crystal, case, method, remark, infrared band strength per cell for out-of-plane polarisation [km/mol]
bare molybdenum (110) substrate, "band of the in-plane vibration of H bonded to three Mo (the lower in wavenumber of 2 such; one mode per cell) at the reacting site before the step C5H5* + H* → CpH (earlier: CpH dissociates at a bond to H), simulation cell of 1.1 nm²", r2SCAN+rVV10, not checked against measurements, 0.1
Ge(100)-2×1 saturated with one SH and one H per dimer (SH groups aligned on one side of the row), "band of the Ge-S stretch of SH bonded to Ge (2 modes per cell) at the reacting site before the step S-H* + MoO2Cl2 → S-MoO2Cl* + HCl, simulation cell of 1.3 nm²", r2SCAN+rVV10, not checked against measurements, 11